Computed values

Crystal; Space group; Functional; Theoretical electronic band gap [eV]
GaKSSe; C2/m, monoclinic; SCAN+rVV10; 1.6
LiCsO2Cl; Cm, monoclinic; HSE06; 0.0